Simulation summary

## reconstructed variant of F-bearing amorphous Al₂O₃, recoil ejection of AlF from the surface, whole-group outward normal kick of AlF (shared ligands counted), surface bonds 3 Al-O + 1 F-Al, Al depth 2.74 Å below the highest atom, 1.11 nm² cell at 0 K
r2SCAN meta-GGA results
remark: not checked against measurements; a learned potential made the glass
unrelaxed removal energy of neutral AlF (all atoms fixed): 13.23 eV